DFT results

* MoNi2Si3 [Pmc21]: LAK density of electronic states g(E) within roughly 0.4 eV on either side of the Fermi level 0.240 states/eV per atom
* Rh5W [P-62m, #189], neutral Rh antisite on the W site (Rh_W), periodic cell with 36 atoms: DFT (PBEsol) density of electronic states g(E) within roughly 0.4 eV on either side of the Fermi level 1.099 states/eV per atom
* MnFe3B4 [Pmm2]: r2SCAN meta-GGA density of electronic states g(E) within roughly 0.4 eV on either side of the Fermi level 0.420 states/eV per atom, degree of spin polarisation around EF -32.54 %, maximum atom-resolved spin moment 2.497 μB
* AlZn2CaSi [I-4m2, #119], neutral Zn antisite on the Si site (Zn_Si), periodic cell with 25 atoms: DFT-LDA density of electronic states g(E) within roughly 0.4 eV on either side of the Fermi level 0.272 states/eV per atom
* SnHfS2Te2 [P3m1, #156], As atom occupying a Te lattice site (As_Te) (site 4 of 4), sublattice concentration 1/12: HISS density of electronic states g(E) within roughly 0.4 eV on either side of the Fermi level 0.168 states/eV per atom
* RuIr4Cr [Amm2, #38]: v2-sregTM density of electronic states g(E) within roughly 0.4 eV on either side of the Fermi level 0.858 states/eV per atom
* TiS [P-6m2], P substituting for S, 1 in 27: HSE06 hybrid DFT density of electronic states g(E) within roughly 0.4 eV on either side of the Fermi level 0.156 states/eV per atom
* Pb4AgZn3Ba4 [Imm2, #44]: r2SCAN meta-GGA density of electronic states g(E) within roughly 0.4 eV on either side of the Fermi level 0.468 states/eV per atom
* NiPd2Te6 [P-31m, #162]: r2SCAN meta-GGA density of electronic states g(E) within roughly 0.4 eV on either side of the Fermi level 0.466 states/eV per atom
* Fe6PdNi5 [Cmmm], neutral O interstitial, 36-atom cell: GAM density of electronic states g(E) within roughly 0.4 eV on either side of the Fermi level 0.782 states/eV per atom, degree of spin polarisation around EF -63.58 %, maximum atom-resolved spin moment 2.930 μB
* Al5Mn [P2_1/m, #11], neutral Al self-interstitial (Al_i), periodic cell with 36 atoms: DFT-LDA density of electronic states g(E) within roughly 0.4 eV on either side of the Fermi level 0.489 states/eV per atom
* SnSi4Ge5 [R3m], neutral Li interstitial, 30-atom cell: vdW-DF3-opt2 (remark: doubtful) density of electronic states g(E) within roughly 0.4 eV on either side of the Fermi level 0.204 states/eV per atom
* Cu3Ni3Ti2 [R32, #155], neutral Ni antisite on the Cu site (Ni_Cu), periodic cell with 32 atoms: r2SCAN meta-GGA density of electronic states g(E) within roughly 0.4 eV on either side of the Fermi level 0.484 states/eV per atom
* Sn2InCu2Ag3 [Pm, #6], Cd atom occupying an Ag lattice site (Cd_Ag) (next to 2 Ag, 4 Cu, 2 In and 3 Sn), sublattice concentration 1/12: r2SCAN+D3(BJ)-ATM+SOC density of electronic states g(E) within roughly 0.4 eV on either side of the Fermi level 0.310 states/eV per atom
* V3B2 [P4/mbm]: HSE06 hybrid DFT density of electronic states g(E) within roughly 0.4 eV on either side of the Fermi level 0.253 states/eV per atom
* CoTiSi [P4/nmm, #129], neutral Co vacancy (V_Co), periodic cell with 24 atoms: HSE06 hybrid DFT density of electronic states g(E) within roughly 0.4 eV on either side of the Fermi level 0.443 states/eV per atom
* Hf2Si [I4/mcm, #140]: DFT (PBEsol) density of electronic states g(E) within roughly 0.4 eV on either side of the Fermi level 0.465 states/eV per atom
* Hf5Te4 [I4/m, #87], Ca atom occupying a Hf lattice site (Ca_Hf) (13-fold site), sublattice concentration 1/15: r2SCAN meta-GGA density of electronic states g(E) within roughly 0.4 eV on either side of the Fermi level 0.590 states/eV per atom
* Mo2Ta3 [R-3m, #166], neutral Mo vacancy (V_Mo), periodic cell with 35 atoms: r2SCAN meta-GGA density of electronic states g(E) within roughly 0.4 eV on either side of the Fermi level 0.735 states/eV per atom
* Sn3GaPt12 [P4/mmm, #123], Au atom occupying a Pt lattice site (Au_Pt) (site 2 of 5), sublattice concentration 1/24: r2SCAN+rVV10+SOC density of electronic states g(E) within roughly 0.4 eV on either side of the Fermi level 0.333 states/eV per atom
* beta-ZrSi [Cmcm, #63], Sn atom occupying a Si lattice site (Sn_Si), sublattice concentration 1/12: DFT-LDA density of electronic states g(E) within roughly 0.4 eV on either side of the Fermi level 0.366 states/eV per atom
* EuFe4Al8 [I4/mmm], neutral Al vacancy (10-fold site), 26-atom cell: HISS density of electronic states g(E) within roughly 0.4 eV on either side of the Fermi level 0.250 states/eV per atom, degree of spin polarisation around EF -12.27 %, net spin magnetization integrated over the cell 34.81 μB, maximum atom-resolved spin moment 6.894 μB
* Sr2PtAl [R3m], neutral Al vacancy, 28-atom cell: DFT (PBEsol) density of electronic states g(E) within roughly 0.4 eV on either side of the Fermi level 0.770 states/eV per atom
* Al6PtNi3Ru2 [P4/mmm, #123], Ag atom occupying a Ru lattice site (Ag_Ru), sublattice concentration 1/8: r2SCAN+SOC density of electronic states g(E) within roughly 0.4 eV on either side of the Fermi level 0.364 states/eV per atom